Calculated properties

ordered Hf1.5Ti1.5N2O3 in Cm, No. 8 by DFT (PBEsol) → effective mass of electrons 0.98 m_e
AlB2N3 in C2/m, No. 12 by rVV10 → cell volume per atom 10.8 Å³/atom